r2SCAN gives Au at the Σ9 (221)[1-10] symmetric tilt grain boundary in fcc Cu (substituting for Cu 3.4 Å from the boundary plane, one solute atom per 0.77 nm²) (remark: this method missed its lab check) a solute binding energy relative to a substitutional site in bulk Cu, negative if bound of -0.03 eV.